When C6Si5 (R-3c) (temperature: 300) is calculated with DFT-HSE06, the lattice contribution to the thermal conductivity at room temperature, maximum over all directions (Boltzmann transport, HSE06) is 157.27 W/m·K, the HSE06-BTE average κ_lat at room temperature with no isotope scattering is 163.48 W/m·K, the four-phonon scattering fraction for heat-carrying phonons at room temperature (BTE, HSE06) is 1.1 %, the mean free path above which phonons carry half of the heat at room temperature (Boltzmann transport, HSE06) is 521.1 nm, the phonon thermal conductivity along a at room temperature from the BTE with HSE06 force constants is 157.27 W/m·K and the lattice thermal conductivity κb at room temperature from HSE06 BTE calculations is 157.27 W/m·K. We ran DFT-HSE06 on CuIrO2 (R-3m) (temperature: 300) and found that its lattice contribution to the thermal conductivity at room temperature, maximum over all directions (Boltzmann transport, HSE06) is 118.92 W/m·K, its HSE06-BTE average κ_lat at room temperature with no isotope scattering is 109.98 W/m·K, its four-phonon scattering fraction for heat-carrying phonons at room temperature (BTE, HSE06) is 11.4 %, its mean free path above which phonons carry half of the heat at room temperature (Boltzmann transport, HSE06) is 196.3 nm, its phonon thermal conductivity along a at room temperature from the BTE with HSE06 force constants is 118.92 W/m·K and its lattice thermal conductivity κb at room temperature from HSE06 BTE calculations is 118.92 W/m·K. When Cd4CeLiP7Sr4 (R3m) (temperature: 300) is calculated with DFT-HSE06, the lattice contribution to the thermal conductivity at room temperature, maximum over all directions (Boltzmann transport, HSE06) is 3.48 W/m·K, the HSE06-BTE average κ_lat at room temperature with no isotope scattering is 2.99 W/m·K, the four-phonon scattering fraction for heat-carrying phonons at room temperature (BTE, HSE06) is 7.7 %, the mean free path above which phonons carry half of the heat at room temperature (Boltzmann transport, HSE06) is 26.5 nm, the phonon thermal conductivity along a at room temperature from the BTE with HSE06 force constants is 3.48 W/m·K and the lattice thermal conductivity κb at room temperature from HSE06 BTE calculations is 3.48 W/m·K. We ran DFT-HSE06 on Si5As2 (C2/m) (temperature: 300) and found that its lattice contribution to the thermal conductivity at room temperature, maximum over all directions (Boltzmann transport, HSE06) is 58.02 W/m·K, its HSE06-BTE average κ_lat at room temperature with no isotope scattering is 33.56 W/m·K, its four-phonon scattering fraction for heat-carrying phonons at room temperature (BTE, HSE06) is 6.0 %, its mean free path above which phonons carry half of the heat at room temperature (Boltzmann transport, HSE06) is 263.0 nm, its phonon thermal conductivity along a at room temperature from the BTE with HSE06 force constants is 23.02 W/m·K and its lattice thermal conductivity κb at room temperature from HSE06 BTE calculations is 58.02 W/m·K. When AgMgP (F-43m) (temperature: 300) is calculated with DFT-HSE06, the lattice contribution to the thermal conductivity at room temperature, maximum over all directions (Boltzmann transport, HSE06) is 3.10 W/m·K, the HSE06-BTE average κ_lat at room temperature with no isotope scattering is 3.13 W/m·K, the Γ_4ph/Γ_total of heat-carrying phonons (HSE06, 300 K) is 26 %, the mean free path above which phonons carry half of the heat at room temperature (Boltzmann transport, HSE06) is 50.4 nm, the phonon thermal conductivity along a at room temperature from the BTE with HSE06 force constants is 3.10 W/m·K and the lattice thermal conductivity κb at room temperature from HSE06 BTE calculations is 3.10 W/m·K. We ran DFT-HSE06 on antifluorite sodium oxide (temperature: 300, grain: 20) and found that its lattice contribution to the thermal conductivity at room temperature, maximum over all directions (Boltzmann transport, HSE06) is 9.18 W/m·K, its HSE06-BTE average κ_lat at room temperature with no isotope scattering is 9.19 W/m·K, its four-phonon scattering fraction for heat-carrying phonons at room temperature (BTE, HSE06) is 12.3 %, its mean free path above which phonons carry half of the heat at room temperature (Boltzmann transport, HSE06) is 16.5 nm, its phonon thermal conductivity along a at room temperature from the BTE with HSE06 force constants is 9.18 W/m·K and its lattice thermal conductivity κb at room temperature from HSE06 BTE calculations is 9.18 W/m·K. We ran DFT-HSE06 on silver bismuth sulfide (C2/c) (temperature: 300) and found that its lattice contribution to the thermal conductivity at room temperature, maximum over all directions (Boltzmann transport, HSE06) is 0.87 W/m·K, its HSE06-BTE average κ_lat at room temperature with no isotope scattering is 0.66 W/m·K, its four-phonon scattering fraction for heat-carrying phonons at room temperature (BTE, HSE06) is 20.0 %, its mean free path above which phonons carry half of the heat at room temperature (Boltzmann transport, HSE06) is 15.7 nm, its phonon thermal conductivity along a at room temperature from the BTE with HSE06 force constants is 0.73 W/m·K and its lattice thermal conductivity κb at room temperature from HSE06 BTE calculations is 0.57 W/m·K. In experiments on AgBiS2 (phase not stated), the thermal conductivity is 0.68 W/(m K) (298 K, lattice part, n-type). When CuIr3NaSb2Sn2Ta3 (R3m) (temperature: 300) is calculated with DFT-HSE06, the lattice contribution to the thermal conductivity at room temperature, maximum over all directions (Boltzmann transport, HSE06) is 9.43 W/m·K, the HSE06-BTE average κ_lat at room temperature with no isotope scattering is 7.25 W/m·K, the four-phonon scattering fraction for heat-carrying phonons at room temperature (BTE, HSE06) is 4.0 %, the mean free path above which phonons carry half of the heat at room temperature (Boltzmann transport, HSE06) is 35.4 nm, the phonon thermal conductivity along a at room temperature from the BTE with HSE06 force constants is 9.43 W/m·K and the lattice thermal conductivity κb at room temperature from HSE06 BTE calculations is 9.43 W/m·K. When BeGeN4SiZn (I-4) (temperature: 300) is calculated with DFT-HSE06, the lattice contribution to the thermal conductivity at room temperature, maximum over all directions (Boltzmann transport, HSE06) is 61.93 W/m·K, the HSE06-BTE average κ_lat at room temperature with no isotope scattering is 61.61 W/m·K, the four-phonon scattering fraction for heat-carrying phonons at room temperature (BTE, HSE06) is 2.0 %, the mean free path above which phonons carry half of the heat at room temperature (Boltzmann transport, HSE06) is 319.0 nm, the phonon thermal conductivity along a at room temperature from the BTE with HSE06 force constants is 52.13 W/m·K and the lattice thermal conductivity κb at room temperature from HSE06 BTE calculations is 52.13 W/m·K. We ran DFT-HSE06 on Nb4O8Sr3Te (P2_1/m) (temperature: 300) and found that its lattice contribution to the thermal conductivity at room temperature, maximum over all directions (Boltzmann transport, HSE06) is 12.64 W/m·K, its HSE06-BTE average κ_lat at room temperature with no isotope scattering is 9.01 W/m·K, its four-phonon scattering fraction for heat-carrying phonons at room temperature (BTE, HSE06) is 4.8 %, its mean free path above which phonons carry half of the heat at room temperature (Boltzmann transport, HSE06) is 19.8 nm, its phonon thermal conductivity along a at room temperature from the BTE with HSE06 force constants is 12.64 W/m·K and its lattice thermal conductivity κb at room temperature from HSE06 BTE calculations is 12.38 W/m·K. When paratellurite (tellurium dioxide) is calculated with DFT-HSE06, the lattice contribution to the thermal conductivity at room temperature, maximum over all directions (Boltzmann transport, HSE06) is 3.26 W/m·K. When cubic perovskite strontium germanate is calculated with DFT-HSE06, the lattice contribution to the thermal conductivity at room temperature, maximum over all directions (Boltzmann transport, HSE06) is 8.69 W/m·K.